tetragonal AlHfTaO6 (P4_2nm) by r²SCAN → net spin moment 0.00 μ_B/atom
monoclinic MgBi2 (C2/m) by r2SCAN+rVV10 → net spin moment 0.00 μ_B/atom
Li3IrPd4Cd4In4 (P-43m) by r2SCAN+rVV10 → net spin moment 0.00 μ_B/atom
tetragonal Sc2Hf4Pd16Si7 (P4/mmm) by DFT-LDA → net spin moment 0.00 μ_B/atom
tetragonal rhenium disilicide (I4/mmm) by r²SCAN → net spin moment 0.00 μ_B/atom
monoclinic NaAl5ON5H (C2/m) by r²SCAN → net spin moment 0.00 μ_B/atom
monoclinic MgBeAl2Si2N6 (Pc) by r²SCAN → net spin moment 0.00 μ_B/atom
hexagonal gadolinium sesquioxide (P-3m1) by r²SCAN → net spin moment 0.00 μ_B/atom
ilmenite cadmium metatitanate (R-3) by GGA-PBEsol → net spin moment 0.00 μ_B/atom
hexagonal Na2Li6Ir6As7 (P-6) by r2SCAN+rVV10 → net spin moment 0.00 μ_B/atom
cubic SrMgZn3Se5 (P2_13) by r2SCAN+rVV10 → net spin moment 0.00 μ_B/atom
hexagonal LiMn6Si6 (P6/mmm) by r²SCAN → net spin moment 1.04 μ_B/atom
rhombohedral Y3N2H3 (R-3m) by SCAN → net spin moment 0.00 μ_B/atom
orthorhombic Cu2SnSeS2 (Cmc2_1) by r2SCAN+rVV10 → net spin moment 0.00 μ_B/atom
orthorhombic Rh2In3Sb (Fmm2) by r²SCAN → net spin moment 0.00 μ_B/atom
tetragonal LiCa7Te8F48 (I4mm) by r²SCAN (remark: the magnetic order is undecided) → net spin moment 0.02 μ_B/atom
FeNi2Zn (I4/mmm) by r²SCAN → net spin moment 1.03 μ_B/atom
rhombohedral RbBe2ScAl6V2O18 (R-3m) by r²SCAN → net spin moment 0.00 μ_B/atom
rhombohedral Cu4Mg3TeO8 (R-3m) by r2SCAN+rVV10 → net spin moment 0.00 μ_B/atom
monoclinic BiP9 (P2_1/m) by HSE → net spin moment 0.00 μ_B/atom
orthorhombic Cu2SiS3 (Cmc2_1) by r2SCAN+rVV10 → net spin moment 0.00 μ_B/atom
orthorhombic Cs2Ti5O10 (Cmcm) by r²SCAN (remark: the magnetic order is undecided) → net spin moment 0.12 μ_B/atom
In4AsP3 (P-43m) by HSE06+D3 → net spin moment 0.00 μ_B/atom
tetragonal Na2YIr4Si4 (I4/mmm) by r²SCAN → net spin moment 0.00 μ_B/atom
trigonal Zr13Hg6N8 (P-3m1) by GGA-PBEsol → net spin moment 0.00 μ_B/atom
cubic Ca2Pt2O7 (Fd-3m) by r²SCAN → net spin moment 0.18 μ_B/atom
rhombohedral Fe32Ga4Al7Si21 (R3m) by r²SCAN → net spin moment 0.00 μ_B/atom
K4Na14Ba9O18 (P-3m1) by r2SCAN+rVV10 → net spin moment 0.00 μ_B/atom
CaYAlTiO6 (P-1) by r²SCAN → net spin moment 0.00 μ_B/atom
orthorhombic RuOs3 (Pmmn) by r²SCAN → net spin moment 0.00 μ_B/atom
trigonal GaGeAsO6 (P312) by r2SCAN+rVV10 → net spin moment 0.00 μ_B/atom
trigonal Li2TlMgSbSe4 (P3m1) by r2SCAN+rVV10 → net spin moment 0.00 μ_B/atom